First-principles data

formula & case & functional & remark & ¹¹⁵In NMR quadrupolar coupling parameter C_Q [MHz] \\
\hline
amorphous InGaZnO4 generated with a cooling rate of 3 K/ps & In atom (bonded to 5 O at 2.07 to 2.24 Å), undefected host, quenched structure no. 1 & LAK on r2SCAN geometries & such values missed their lab check, which had only other elements; a learned potential made the glass & -144 \\
amorphous In-Ga oxide (In:Ga = 1:1) & In atom (bonded to 6 O at 2.03 to 2.41 Å), defect-free, quenched sample 1 & r2SCAN with semicore states & such values missed their lab check, which had only other elements; a learned potential made the glass & -318 \\
In-Ga-Zn oxide (amorphous, 3:1:2 metal atomic ratio) & In atom (bonded to 6 O; to 5 O without the defect; 2.58 Å from the defect) at interstitial H (charge +1; as a hydroxyl; nearest metals Zn at 2.5 Å, Ga at 2.5 Å, In at 2.6 Å, In at 2.8 Å and In at 2.9 Å) & LAK on r2SCAN geometries & such values missed their lab check, which had only other elements; a learned potential made the glass & 280 \\
In-Ga-Zn oxide (amorphous, 2:1:1 metal atomic ratio) & In atom (bonded to 6 O; 3.44 Å from the defect) at interstitial H (charge -1; as a hydroxyl; nearest metals Zn at 2.3 Å, In at 2.6 Å, In at 2.7 Å, In at 3.0 Å and In at 3.0 Å) & HSE06 on r2SCAN geometries & such values missed their lab check, which had only other elements; a learned potential made the glass; it may ionize in a larger cell; metals trap two of the electrons, and in HSE06 such forms are almost never as stable as charge +1 & 285 \\